DFT results

We ran rev-vdW-DF2 on Hf₅Al₂N₃ (space group #166) and found that its density of states within about 0.4 eV of the Fermi level is 0.320 states/eV per atom.